PBEsol run on KGeH3 [P21/m] finished: elastic Debye temperature θD = 245.0 K